Computed values

1. the reaction Ti(NH)Cl3* → Ti(NH)Cl2* + Cl* on N/Ti-terminated TiN(100): rev-vdW-DF2 (remark: this method missed its lab check) activation barrier from the adsorbed reactant 0.86 eV
2. gas-phase dissociative ionization e⁻ + TiCpBr2 → TiCpBr + Br⁺ + 2 e⁻: B2GP-PLYP-D3(BJ)//ωB97X-D3(BJ) (remark: not checked against measurements) thermochemical threshold energy at 0 K 15.52 eV
3. clean Si0.5Ge0.5(100)-p(2×2) with buckled dimers, surface Si atom (bonded to 3 Ge, and to O of the adsorbate; 0.5 Å below the adsorbate-free surface's top heavy atom) beside intact adsorbed hexafluoroacetylacetone (enol), at a coverage of 0.82/nm²: r2SCAN+rVV10 (remark: one random arrangement of the alloy) shortest bond length Si-Ge 2.38 Å, longest bond length Si-Ge 2.41 Å, bond length Si-O (to the adsorbate) 1.70 Å
4. Ru2Si (space group Pnma), Ru excess of 0.2 at.%: r2SCAN + transition-state theory with r2SCAN vibrations (remark: this method missed its lab check on diffusion in compounds; a lower path may exist) Arrhenius activation energy at 300 °C of the net-transport (not tracer) diffusivity of Ru (along b) 3.35 eV, log10 of the net-transport (not tracer) diffusivity of Ru in cm²/s at 100 °C (along b) -45.0, log10 of the net-transport (not tracer) diffusivity of Ru in cm²/s at 300 °C (along b) -29.2, log10 of the net-transport (not tracer) diffusivity of Ru in cm²/s at 400 °C (along b) -24.8, prefactor of the net-transport (not tracer) diffusivity of Ru (along b) 2 cm²/s, activation volume of the net-transport (not tracer) diffusivity of Ru (along b) 0.91 atomic volumes
5. B substituting for Si at the coincidence interface of tetragonal WSi2(110) with Ta-terminated WC-type TaN(0001), one solute atom per 0.71 nm², matched at 4:9 surface cells, rotated by 0.2°, TaN strained by 3.1% and 2.3%: PBEsol (remark: not checked against measurements; an idealized interface, with no sites tried inside the TaN) segregation energy from a substitutional site in bulk WSi2 (negative if bound) (most stable site) -0.89 eV
6. free-standing ZrO2 slab (parent phase: polar orthorhombic Pca21, orientation: (011), cation layers: 8), polar axis [001], HCl-covered surfaces (3 HCl/38 Å² each): r2SCAN+rVV10 (remark: not checked against measurements; it may have no barrier to the lower form; only metastable) mean bond length in cation layer 7 (counted from the polarization's positive face) 2.172 Å, mean bond length in cation layer 8 (counted from the polarization's positive face) 2.221 Å
7. freestanding (111)-oriented brookite (Pbca) TiO2 film 3 cation layers thick, clean slab, indexed to a 9.2 × 5.4 × 5.1 Å bulk cell: one-shot HSE06 on r2SCAN+rVV10 orbitals and geometries (remark: this method missed its lab check; the k-mesh can miss a band edge) ionisation energy (from the bulk band edge, mean of both faces) 8.15 eV
8. gallium-doped TiO2 anatase with interstitial hydrogen (1 Ga in place of Ti and 1 H_int in 8 formula units), most stable configuration found, fully relaxed cell, P1 symmetry, ideal anatase axes with a ≤ b: r2SCAN+rVV10 (remark: not checked against measurements; includes local shifts around the defects) mean polar displacement of Ti along a 0.020 Å, mean polar displacement of Ti along b 0.012 Å, mean polar displacement of Ti along c 0.031 Å, ionic polarization from formal charges 4.6 μC/cm²
9. HfO2/SiO2 on Si0.75Ge0.25(001) strained to Si, mean line of the regular Si atoms inside the amorphous SiO2 on the channel's lower face in a stack: HSE06 ΔSCF (remark: one small model of the interface; the alloy is an ordered stand-in; the frozen core made Si's shifts 12% too large in test molecules; includes this model's interface dipole) core-level Si 2p binding-energy shift (relative to the mean line inside the Si0.75Ge0.25) 3.93 eV
10. V_O near the interfaces of SiO2 on the two polar faces of 4H-SiC, 5.0 Å into the amorphous SiO2 from interface 1, the Si face, (0001), of 4H-SiC against SiO2, at a site bonded to 2 Si, Fermi level at the VBM of 4H-SiC, against O2 molecules: HISS (remark: one site in one model; not checked against measurements) formation energy (charge +2) 5.71 eV, formation energy (charge +1) 6.74 eV, formation energy (charge 0) 6.49 eV
11. gas-phase ion-pair formation e⁻ + GeMe3(NEt2) → GeMe3⁻ + NEt2⁺ (rearranged) + e⁻: B2GP-PLYP-D3(BJ)//ωB97X-D3(BJ) (remark: not checked against measurements) thermochemical threshold energy at 0 K 7.15 eV
12. single W adatom on diamond(111), with one H on each top C atom: transition-state theory on r2SCAN+rVV10 (remark: this method missed its lab check on barriers; a lower site between the capping atoms may have been missed; the prefactor is assumed, and may be tenfold off; only a scale, as the barrier is under 3 kT) rate per path of hopping in the easiest direction (25 °C) 5.3e+12 s⁻¹, rate per path of hopping in the easiest direction (100 °C) 6.9e+12 s⁻¹, rate per path of hopping in the easiest direction (250 °C) 1e+13 s⁻¹, rate per path of hopping in the easiest direction (400 °C) 1.3e+13 s⁻¹
13. gaseous ZnMe2(NCMe), name: (acetonitrile)dimethylzinc: r2SCAN-D4//ωB97X-D3(BJ) (remark: not checked against measurements) vertical ionization energy 8.20 eV, adiabatic ionization energy 7.24 eV
14. Zr5Si4 (space group P41212): RPBE//rev-vdW-DF2 formation energy -0.89 eV/atom [observed: formation enthalpy = -195.3 kcal/mol, or -0.941 eV/atom (298 K)]
15. perovskite CaTiO3 with 1 Al and 1 Ta both substituting for Ti per 8 formula units, most stable configuration found, fully relaxed, P-1 symmetry, pseudocubic a ≤ b ≤ c: LDA (remark: not checked against measurements) lattice constant a 3.761 Å, lattice constant b 3.769 Å, lattice constant c 3.772 Å, volume per formula unit 53.47 Å³, mean bond angle at the anions that join octahedra 153.6 degrees, largest deviation of a cell angle from 90° 1.0 degrees
16. ordered In0.75Al0.25As (space group P-43m), point defect Cl_As, chemically ordered alloy: HSE06 distance from the Cl atom to its nearest neighbour, Al (charge +2) 2.40 Å, displacement of the Cl atom from the lattice site (charge +2) 0.19 Å, distance from the Cl atom to its nearest neighbour, Al (charge 0) 2.23 Å, displacement of the Cl atom from the lattice site (charge 0) 1.06 Å
17. undoped tetragonal Hf0.25Zr0.75O2 (P42/nmc) with charge-uncompensated vacancies on 6.25% of O sites, zero pressure, one Zr24Hf8O60 SQS: r2SCAN (remark: the same calculation in r2SCAN+rVV10 missed its lab check) mean static permittivity (at fixed strain) 60.0, lowest principal static permittivity (at fixed strain) 19.3, middle principal static permittivity (at fixed strain) 76.1, highest principal static permittivity (at fixed strain) 84.5
18. reaction Mo(N(CH3)2)4* + H* → Mo(N(CH3)2)3* + HN(CH3)2* on Mo(110) precovered with 4.6 H per nm², in-plane cell area 1.75 nm²: rev-vdW-DF2 Mo-N distance in the transition state (breaking bond) 2.33 Å, N-H distance in the transition state (forming bond) 1.29 Å, magnitude of the transition state's imaginary frequency (rigid slab) 978 cm-1, net Bader charge on the adsorbate in the transition state -0.76 e, zero-point correction to the forward barrier -0.01 eV
19. the gas-phase dissociation Sn(O2CH)2 → Sn(O2CH) + O2CH: B2GP-PLYP-D3(BJ)//ωB97X-D3(BJ) (remark: not checked against measurements) bond dissociation energy at 0 K 4.41 eV
20. non-crystalline Ga-Zn oxide of metal composition Ga:Zn = 5:1, O atom (neighbours Ga at 1.86 Å (which has 4 O), Ga at 1.98 Å (5 O), Ga at 2.04 Å (5 O), Ga at 2.28 Å (4 O); 4.73 Å from the defect) at an O vacancy (charge +1; the missing O was bonded to 2 Ga and 1 Zn; nearest metals Ga at 1.7 Å, Ga at 2.5 Å, Zn at 2.8 Å, Ga at 3.4 Å and Ga at 3.6 Å): r2SCAN (remark: not checked against measurements; a learned potential made the glass; it may ionize in a larger cell; this form is never the stable one in HSE06) isotropic ¹⁷O hyperfine coupling -87.0 MHz, principal ¹⁷O hyperfine value (smallest in size) -78.0 MHz, principal ¹⁷O hyperfine value (middle in size) -78.0 MHz, principal ¹⁷O hyperfine value (largest in size) -104 MHz
21. gallium(III) nitride, Ge_Ga-H_i associate, N↑ − N↓ equivalent to 0 μB at q = +2 and 1 μB at q = +1, higher-lying local minimum at q = +2: HISS (remark: one charge is never the lowest (negative U); the pair isn't bound at some charges) mass-weighted displacement ΔQ between the charge states (+2/+1) 5.43 amu^½ Å, largest displacement of an atom between the charge states (+2/+1) 0.54 Å
22. diamond cubic Si (space group Fd-3m), Tc on Si's site, charge 0, spin 1/2, about D2d symmetry, nucleus: Si with 4 Si at 2.36 Å, 7.69 Å from the atom with the most spin, mean of 4 alike: r2SCAN on HSE06 geometries net spin on the atom (in its Voronoi cell) 0.003 electrons
23. interstitial F at the Σ5 (310)[001] symmetric tilt grain boundary in θ-CuAl2, one solute atom per 0.91 nm²: RPBE (remark: not checked against measurements) segregation energy from an interstitial site in bulk CuAl2 (negative if bound) (most stable site) -0.07 eV
24. 4H-silicon carbide, C_Si-F_C associate, lowest-energy configuration for each charge state: DD-r2SCAN (remark: not checked against measurements) lowest principal value of the elastic dipole (positive if it expands the crystal) (charge +1, Fermi level at the valence band top) -14.9 eV, middle principal value of the elastic dipole (positive if it expands the crystal) (charge +1, Fermi level at the valence band top) -2.7 eV, highest principal value of the elastic dipole (positive if it expands the crystal) (charge +1, Fermi level at the valence band top) 6.6 eV